Calculated properties

| Crystal | Symmetry | Case | Theory | Remark | Result |
|---|---|---|---|---|---|
| bare ruthenium(0001) | - | bis(ethylcyclopentadienyl)ruthenium adsorbed on a full inhibitor layer of acetic acid (bound by AcOH → C2H3O2* + ½ H2; 7.6 per nm²), surface cell area 1.57 nm², p = 10 Pa | transition-state theory on rev-vdW-DF2//r²SCAN+rVV10 | not checked against measurements; with estimated vibrations | log₁₀ of the equilibrium fractional surface coverage of the undissociated molecule at 250 °C, reactions excluded -11.1 |
| a-InGaZnO₄ | - | O atom (bonded to 3 In and 1 Zn at 1.94 to 2.20 Å), no defects, quench #5 | r2SCAN meta-GGA | such values missed their lab check; a learned potential made the glass | ¹⁷O quadrupolar coupling constant C_Q -1.95 MHz; EFG tensor asymmetry 0.58 |
| 4-atom Ag cluster on the bare α-Al₂O₃(0001) surface | - | without surface reaction | HSE06+D3(BJ)//r²SCAN+rVV10 | the same calculation in r2SCAN+rVV10 missed its lab check; the flat form isn't level | energy of the heaped or upright form less the flat-lying form 0.48 eV |
| monoclinic ZrO₂(001) with a bridging hydroxyl coverage of 7.5 OH/nm² | - | reaction O-H* + Zr(NMe2)4 → O-Zr(NMe2)3* + HNMe2 (first ligand exchange), 1.07 nm² simulation cell | ωB97M-V//r²SCAN+rVV10 | not checked against measurements; crowded by its periodic images | adsorption energy before reaction (negative if bound) -2.67 eV |
| gas-phase EI fragmentation PHCl + e⁻ → [PH]⁺ + Cl + 2e⁻ | - | - | B2GP-PLYP-D3(BJ)//ωB97X-D3(BJ) | not checked against measurements | thermodynamic threshold energy at 0 K 13.30 eV |
| gas-phase reaction GeH4 + HF → GeH3F + H2 | - | - | PBE0-D3(BJ) | a structure keeps a stray imaginary mode | transition-state imaginary wavenumber (magnitude) 1165 cm⁻¹; breaking F-H bond length in the transition state 1.268 angstrom; breaking Ge-H bond length in the transition state 1.858 angstrom; H-H distance of the forming bond at the TS 0.924 angstrom; transition-state Ge-F bond length (bond being formed) 2.057 angstrom |
| the reaction cyclo[CCCHCHCH]* → CHCHCHCC* on Al-terminated RuAl(100) precovered with 5.6 Cl per nm² | - | 1.07 nm² cell | optB88-vdW//rev-vdW-DF2 | not checked against measurements; the layer rearranges into a higher form than its reference, and a lower one may exist; the surface itself rearranges; the search may have missed a lower arrangement of the layer | energy change of the surface reaction, each species adsorbed on its own 0.90 eV |
| the reactant complex of the gas-phase oxidative addition Rh(MeCp) + NH3 → RhH(MeCp)(NH2) | - | triplet | PBE0-D3(BJ)//ωB97X-D3(BJ) | not checked against measurements | H_rel (298 K, separated reactants as zero) -105.5 kJ/mol |
| 4H-SiC (space group P6₃mc) in which P replaces 2.08% of the Si atoms (1.0×10²¹ cm⁻³) | - | charge-neutral periodic doping, quasicubic site bonded to 4 carbon atoms, cell fixed to the undoped r2SCAN lattice, dopant site symmetry 3m, no spin-orbit interaction | LAK on r²SCAN geometries | the same calculation in HSE06 missed its lab check; another form is close in energy, and other methods may prefer it | calculated doping-induced band gap change between the host-like band edges -0.028 eV |
| B19 AuCd | Pmma | single-crystalline, (011) top surface, I ∥ [100], specularity parameter p = 0 at all surfaces | r²SCAN + a Boltzmann size-effect model | not checked against measurements; its bulk resistivity comes from a calculation that missed its lab check | thin-film resistivity at 295 K and 5 nm thickness 15.2 uOhm cm; thin-film resistivity at 295 K and 10 nm thickness 11.2 uOhm cm; thin-film resistivity at 295 K and 20 nm thickness 8.97 uOhm cm |
| Cu₂O(100) with a bridging OH density of 5.6 nm⁻², as a model of the native oxide on Cu | - | reaction Ru(EtCp)2 → C14H17Ru* + H* (by C-H scission; Ru(EtCp)2 = bis(ethylcyclopentadienyl)ruthenium) at a full inhibitor layer of aniline (bound by aniline + OH* → C6H6N* + H2O; 4.2 per nm²), surface cell area 1.43 nm², p = 10 Pa | transition-state theory on optB88-vdW//r²SCAN+rVV10 | not checked against measurements; a surface atom is drawn up, over an unknown barrier; from a constrained structure, not a true saddle; with estimated vibrations | Arrhenius activation energy of the surface reaction starting from the adsorbed state at 250 °C 3.50 eV; log10[k(250 °C)/s⁻¹] for the adsorbed precursor state reacting -19.7; lg of the reactive collision probability at the surface at 250 °C -30.2 |
| Si | Fd-3m | Rh on Si's site at the 30° Shockley partial, Burgers vector 1/6⟨112⟩, line along ⟨110⟩, glide plane (111), core structure: glide set, with its core atoms paired along the line, one defect per 15.4 Å of line | r2SCAN meta-GGA | this method missed its lab check | binding energy to the dislocation (positive = attractive) for a mid-gap Fermi level, charge state -1 at the core and +1 in the bulk 0.67 eV; defect–dislocation binding energy for q = +1, positive for attraction 0.23 eV; defect–dislocation binding energy for q = 0, positive for attraction 0.57 eV; defect–dislocation binding energy for q = -1, positive for attraction 1.04 eV |
| outward migration of sulfur at Al(111) | - | 2.0 S atoms/nm², from the most stable subsurface site within 2.15 Å of the surface to the most stable surface site | BEEF-vdW + harmonic transition-state theory on rescaled rev-vdW-DF2 geometries and vibrations | not checked against measurements; a host atom moved far off its site | common logarithm of the first-order rate constant (s⁻¹) at 200 °C 12.2; common logarithm of the first-order rate constant (s⁻¹) at 300 °C 12.3; common logarithm of the first-order rate constant (s⁻¹) at 400 °C 12.4 |
| otherwise clean silicon(001)-2×1 with one germanium atom in the nearest like top site not bonded to the site | - | reaction SiH3* → SiH2* + H* (decomposition of an adsorbed fragment; the group's H moves to a surface Si atom that is three or more bonds from its site, and its Si atom bonds to a surface Ge atom that is two bonds from its site) at the two atoms of one dimer (Si-SiH3 and Si-H), 2.36 nm² simulation cell | transition-state theory on RPBE//r²SCAN+rVV10 | r2SCAN+rVV10 missed its lab check on barriers; a spin crossing wasn't calculated; a structure isn't fully relaxed | base-10 logarithm of the barrier-crossing rate constant in s⁻¹ at 400 °C 4.6; base-10 logarithm of the barrier-crossing rate constant in s⁻¹ at 600 °C 6.5; base-10 logarithm of the barrier-crossing rate constant in s⁻¹ at 800 °C 7.6; base-10 logarithm of the barrier-crossing rate constant in s⁻¹ at 1000 °C 8.4 |
| amorphous Ta₅₄Al₃₆C₁₀ (a-Ta₅₄Al₃₆C₁₀) | - | rapidly cooled from the liquid state | DFT (PBEsol) | a learned potential made the glass | mass per unit volume 11.4 g/cm³ |
| surface decomposition of MoOI₄* to MoI₄* + O* on the Si termination of Mo₃Si(110) | - | - | rev-vdW-DF2 | - | Mo-O bond length in the transition state (breaking bond) 2.60 angstrom; imaginary frequency of the transition state (magnitude, rigid slab) 22 cm⁻¹; net adsorbate charge at the transition state from Bader analysis -1.82 e; ZPE correction to E_a,fwd -0.02 eV |
| V_O defect in the interface region of HfO₂ on Si(001) | - | 5.2 Å from the lower Si(001) interface (interface 2) into the amorphous HfO₂, bonded to 3 Hf atoms | TASK | one site in one model; shallow levels aren't counted; the defect moves or rebonds away from this site; a nearby site is lower; a lower structure may be missing | charge state stable for all Fermi levels in the Si band gap 2 e |
| greenockite (CdS) | - | Fe incorporated on the Cd sublattice | r²SCAN+rVV10 | - | number of unpaired spins in charge state +1 5; number of unpaired spins in charge state 0 4; local magnetic moment on the Fe atom in charge state +1, within its PAW sphere 3.75 μB; local magnetic moment on the Fe atom in charge state 0, within its PAW sphere 3.44 μB |
| oxygen interstitial close to the amorphous HfO₂/amorphous In₃GaZn₂O₈ interface | - | 1.8 Å into the amorphous In3GaZn2O8 from interface 1, bonded to 1 Hf + 1 In + 1 O at charge +2, bonded to 2 Hf + 1 Zn at charge -2 | TASK | one site in one model; the glass itself may hold the carrier; its depth differs with its charge; the same calculation in HSE06 missed its lab check | (0/-2) charge transition level above the VBM of amorphous In₃GaZn₂O₈ 0.45 eV |
| monoclinic HfO₂ | P2₁/c | Ru in an interstitial position, charge +3, spin 1/2, about Ci symmetry, nucleus: O with 4 Hf at 2.15 to 2.71 Å and 1 Ru at 2.18 Å, 2.18 Å from the atom with the most spin, mean of 2 alike | r²SCAN on HSE06 geometries | - | electric quadrupole interaction constant eQV_zz/h of O-17 -5.47 MHz; Voronoi spin population of the atom 0.002 electrons |
| α-GeTe | R3m | Mn in an interstitial position | HSE06 hybrid DFT | a lower state may be missing; a further charge may be stable; this method missed its lab check | max. stable charge state q 2 e; q_min (lowest stable charge state) 0.00 e |
| wurtzite AlN | P63mc | Ti on Al's site, charge +1, no free-carrier scattering, 1e20 defects/cm³, averaged over directions | r²SCAN + T-matrix and Boltzmann transport | this method missed its lab check on dopants that give free carriers; the defect's scattering is probably a little low | thermal conductivity (lattice part, 200 K) 378 W/(m K); thermal conductivity (lattice part, 400 K) 164 W/(m K); thermal conductivity (lattice part, 600 K) 107 W/(m K) |
| the gas-phase reaction Al(N(CH3)2)2(hfac) → AlH(N(CH3)2)(hfac) + CH3NCH2 | - | hfac: hexafluoroacetylacetonate | ωB97M-V//PBE0-D3(BJ) | not checked against measurements | ΔH_r(T = 298 K) 167.6 kJ/mol |
| a-InGaZnO (In:Ga:Zn = 2:2:1) | - | O atom (neighbours Ga at 1.83 Å (which has 4 O), Zn at 1.99 Å (4 O), In at 2.18 Å (6 O)), no defects, quench #8 | LAK ΔSCF on r²SCAN geometries | not checked against measurements; a learned potential made the glass | E_B(O 1s) − ⟨E_B(O 1s, defect-free film)⟩ -0.67 eV |